1. AlCuPtZr (110) surface [F-43m], 6.7 Å thick: EAM (force field) surface energy 1.67 J/m2
2. AlCrTaC (11-20) surface [P-6m2], 7.4 Å thick: DFT (LDA) (remark: doubtful: it includes the strain energy of another functional's geometry) surface energy 3.10 J/m2
3. SnCsSbBr<sub>6</sub> (11-20) surface [P312], 11.2 Å thick: DFT-r2SCAN surface energy 0.05 J/m2
4. Al<sub>4</sub>Mo<sub>2</sub>Sc (101) surface [I4/mmm], 4.1 Å thick: PET-OMAD-S (machine-learned potential) surface energy 1.79 J/m2
5. ordered Rb<sub>2</sub>Se<sub>0.5</sub>Te<sub>0.5</sub> (11-20) surface [R-3m], 8.7 Å thick: DFT-HSE06 surface energy 0.20 J/m2
6. PbFCl-type CeOCl [P4/nmm], (100) surface, 4.0 Å film: PBEsol+U surface energy 0.53 J/m2
7. Ga<sub>5</sub>IrZr<sub>3</sub> (10-10) surface [P-62m], 5.7 Å thick: DFT-r2SCAN surface energy 1.65 J/m2
8. Hf<sub>3</sub>C<sub>2</sub>N (10-10) surface [P-3m1], 8.4 Å thick: vdW-DF-cx (remark: doubtful: it includes the strain energy of another functional's geometry) surface energy 4.40 J/m2
9. Cd<sub>2</sub>MgSSe<sub>2</sub> (001) surface [Immm], 11.7 Å thick: DFT-r2SCAN surface energy 0.57 J/m2
10. RbCoBiCl6 [P312], (11-20) surface, 13.4 Å film: HISS (remark: doubtful: it includes the strain energy of another functional's geometry) surface energy 0.12 J/m2
11. Ti6Ni2N [C2/m], (100) surface, 5.0 Å film: DFT-r2SCAN surface energy 2.52 J/m2
12. AlB<sub>2</sub>As<sub>3</sub> (100) surface [I-4m2], 3.5 Å thick: DFT (LDA) (remark: doubtful: it includes the strain energy of another functional's geometry) surface energy 0.83 J/m2
13. AgBS<sub>2</sub> (001) surface [C2/c], 4.6 Å thick: DFT (LDA) (remark: doubtful: it includes the strain energy of another functional's geometry) surface energy 0.51 J/m2
14. Ca<sub>2</sub>PN<sub>3</sub> (001) surface [Cmce], 5.6 Å thick: DFT-r2SCAN surface energy 1.29 J/m2
15. Al<sub>3</sub>AgNi<sub>2</sub> (110) surface [P4/mmm], 10.2 Å thick: r2SCAN+rVV10 surface energy 1.71 J/m2
16. Pt<sub>2</sub>LaGe (100) surface [Pnma], 3.8 Å thick: DFT-PBEsol surface energy 1.28 J/m2
17. K2RuCl4Br2 [I4/mmm], (101) surface, 11.4 Å film: DFT-r2SCAN surface energy 0.06 J/m2
18. Hf2AsP [P63/mmc], (11-20) surface, 7.4 Å film: DFT (LDA) (remark: doubtful: it includes the strain energy of another functional's geometry) surface energy 2.04 J/m2
19. Nb6Mo5Pt [Immm], (001) surface, 6.8 Å film: DFT-HSE06 (remark: doubtful: it includes the strain energy of another functional's geometry) surface energy 3.31 J/m2
20. TaV2Co5 [I4/mmm], (100) surface, 7.2 Å film: DFT-HSE06 (remark: doubtful: it includes the strain energy of another functional's geometry) surface energy 3.30 J/m2
21. TaHfSi (001) surface [I4/mmm], 7.2 Å thick: DFT-PBEsol surface energy 2.07 J/m2
22. Sn<sub>2</sub>Ag<sub>4</sub>Ba<sub>3</sub> (010) surface [C2/m], 7.2 Å thick: HISS (remark: doubtful: it includes the strain energy of another functional's geometry) surface energy 0.66 J/m2
23. MnNaRb<sub>2</sub>H<sub>6</sub> (11-20) surface [P-3m1], 11.9 Å thick: DFT-PBEsol surface energy 0.24 J/m2
24. Sc<sub>2</sub>Te<sub>3</sub> (scandium(III) telluride) [Immm], (010) slab, 11.5 Å thick: PET-OMAD-S+D3(BJ) (machine-learned potential) surface energy 0.68 J/m2
25. NaAuO2 [Cmcm], (100) surface, 7.2 Å film: r2SCAN+D4 surface energy 0.36 J/m2
26. Ga<sub>4</sub>BAs<sub>3</sub>Sb<sub>2</sub> (11-20) surface [R3m], 4.0 Å thick: HISS (remark: doubtful: it includes the strain energy of another functional's geometry) surface energy 0.54 J/m2
27. V<sub>3</sub>AsN (110) surface [Cmcm], 8.8 Å thick: r2SCAN+D3(BJ)-ATM surface energy 2.21 J/m2
28. Ga<sub>2</sub>AuBa (001) surface [Cmcm], 3.6 Å thick: WC (remark: doubtful: it includes the strain energy of another functional's geometry) surface energy 0.98 J/m2
29. ZnBa (110) surface [Pm-3m], 11.3 Å thick: DFT-r2SCAN surface energy 0.49 J/m2
30. Al<sub>5</sub>PAsSb<sub>3</sub> (010) surface [Imm2], 8.4 Å thick: vdW-DF2 (remark: doubtful: it includes the strain energy of another functional's geometry) surface energy 0.62 J/m2
31. Co<sub>2</sub>RhSc<sub>3</sub> (101) surface [P4/mmm], 11.8 Å thick: DFT-HSE06 (remark: doubtful: it includes the strain energy of another functional's geometry) surface energy 2.06 J/m2
32. ordered Hf<sub>0.5</sub>Ti<sub>0.5</sub>Se<sub>2</sub> (110) surface [Imma], 5.2 Å thick: DFT-r2SCAN surface energy 0.42 J/m2